First-principles data

We ran rMS-RPBEl on a (11-20) slab of BaPtSrZn (space group R3m, no. 160) (6.7-Å-thick slab) (remark: doubtful: it includes the strain energy of another functional's geometry) and found that its γ_surf is 0.54 J m-2.
When the (11-20) surface of CuFeSb (space group R3m) (8.1 Å film) is calculated with GGA-PBEsol, the γ_surf is 1.24 J m-2.
When the (001) surface of Co4Ni (space group Immm) (18.3 Å film) is calculated with GGA-PBEsol, the γ_surf is 2.96 J m-2.
When a (110) slab of MoV5 (space group C2/m, no. 12) (11.0-Å-thick slab) is calculated with r²SCAN, the γ_surf is 3.02 J m-2.